Calculated properties

formula; space group; case; functional; strong-absorption edge at α = 10 × 10⁴ cm⁻¹ [eV]; 589 nm reflectivity [%]; index of refraction at 589 nm; extinction coefficient at 589 nm; index of refraction at 193 nm; extinction coefficient at 193 nm
Zr3TiO8; Pm; -; TASK; 4.258; 12.09; 2.066; 0.000; 2.440; 0.844
Ca2MgTeS2; Immm; -; r²SCAN; 3.538; 18.97; 2.543; 0.000; 2.455; 1.918
PbNb2V2O11; R-3m; -; HSE; 4.391; 13.23; 2.143; 0.000; 2.101; 1.316
Mg2AsP7; P1; -; evGW0@r2SCAN; 2.804; 29.40; 3.365; 0.112; 2.586; 2.536
Ba2RaAl3Si3H3; R3; -; GGA-PBEsol; 1.286; 50.42; 4.792; 2.261; 1.136; 1.845
CdHg3O4; Pm; -; rev-vdW-DF2; 2.067; 25.00; 2.906; 0.491; 1.980; 1.323
ZrTiSi2O8; I-4m2; -; r²SCAN; 3.394; 14.55; 2.234; 0.000; 2.078; 0.818
TeSe3O8; Pm; -; r2SCAN+D3(BJ); 4.328; 14.19; 2.209; 0.000; 2.207; 1.486
TeSeO4; Ima2; -; DSH; 5.051; 11.52; 2.027; 0.000; 2.238; 1.030
SrCa3Zr4O12; Pm; -; HSE; 5.934; 11.22; 2.008; 0.000; 2.788; 0.469
Sr2Ga2TaNbO10; P-1; -; DD-RSH-CAM; 6.801; 9.194; 1.870; 0.000; 2.423; 0.009
Mg2TeSO8; P-4m2; -; MS1; 4.801; 3.446; 1.456; 0.000; 1.464; 0.020
AgSbSe; Pnma; -; MN15-L; 1.272; 34.90; 3.565; 1.032; 1.794; 1.940
AlGaSeSTe; Cc; -; WC; 2.563; 27.88; 3.231; 0.141; 1.839; 2.077
wolframite-type scandium tantalate; P2/c; -; GW (G0W0@r2SCAN); 6.287; 12.47; 2.092; 0.000; 3.220; 0.296
Si3GeO8; P-4; -; r²SCAN; 7.208; 4.170; 1.513; 0.000; 1.714; 0.016
SrPbBaBN3; I4/mmm; -; HSE; 2.279; 28.67; 3.292; 0.199; 1.792; 1.061
TlLaIn2Cl6; R3; -; GGA-PBEsol; 3.447; 14.08; 2.201; 0.000; 1.650; 1.624
NaSbS2 (sodium antimony disulfide); C2/m; -; GGA-PBEsol; 2.155; 38.43; 4.218; 0.421; 0.693; 1.722
Cu3AgHg2Si2Se4Te4; C2; -; r²SCAN; 1.451; 34.70; 3.212; 1.390; 1.917; 1.915
HfZr2TiSi4O16; P-4m2; -; r²SCAN; 3.778; 12.66; 2.105; 0.000; 2.322; 0.581
Cs2RbNa15As6; P31m; -; TASK; 2.817; 17.49; 2.426; 0.151; 1.595; 1.381
Bi2SiO5; Cmc21; -; r²SCAN; 4.824; 14.44; 2.225; 0.000; 2.580; 1.299
tetragonal silicon disulfide; -; point defect W_Si, 1/8 substitution; GGA-PBEsol; 2.483; 25.43; 3.018; 0.213; 2.263; 1.953